When ScMn4Ca4O11 (P1, no. 1) is calculated with r2SCAN+U, the ΔHf is -2.7 eV per atom.

When RuAlCaBaO6 (P1, no. 1) is calculated with r2SCAN meta-GGA, the ΔHf is -2.5 eV per atom.

We ran DFT (PBE) on SnPtMnLi (F-43m, no. 216) and found that its ΔHf is -0.4 eV per atom.

We ran r2SCAN meta-GGA on cubic Laves phase Ni2Zr and found that its ΔHf is -0.4 eV per atom.

When CsGaS2 (Fddd) is calculated with DFT (PBE), the ΔHf is -1.1 eV per atom.

We ran r2SCAN meta-GGA on copper(I) cyanide (P63mc, no. 186) and found that its ΔHf is 0.4 eV per atom. When CuCN (phase not stated) is measured, the formation enthalpy is 96.2 kJ/mol (298 K).

We ran r2SCAN meta-GGA on FeMnY2O6 (P21/c, no. 14) and found that its ΔHf is -2.9 eV per atom.

When Mn3W2B5 (Amm2, no. 38) is calculated with r2SCAN meta-GGA, the ΔHf is -0.4 eV per atom.